compound; space group; case; theory; remark; absorption onset (α = 1 μm⁻¹) with SOC [eV]
Bi2TeS2; R3m; gap: HSE06, wavelength: 589, thickness: 500; r²SCAN with spin-orbit coupling, by independent particles and with the shift to HSE06's gap, where absorption reaches 1 per μm; -; 0.48
ThTe2I2; C2/m; gap: HSE06, wavelength: 589, thickness: 500; r²SCAN with spin-orbit coupling, by independent particles and with the shift to HSE06's gap, where absorption reaches 1 per μm; by direct transitions alone, 0.49 eV above the indirect gap; 1.65
AgGaTe2; I-42d; gap: HSE06, wavelength: 589, thickness: 500; r²SCAN with spin-orbit coupling, by independent particles and with the shift to HSE06's gap, where absorption reaches 1 per μm; -; 1.19